Calculated properties

When Si2MoWO10 [P-1] is calculated with HSE06 (remark: doubtful: the cell and its end members may not have kept one structure), the ΔH_mix relative to SiWO₅ (C2/c) and SiMoO₅ (C2/c) is 0.485 meV per atom.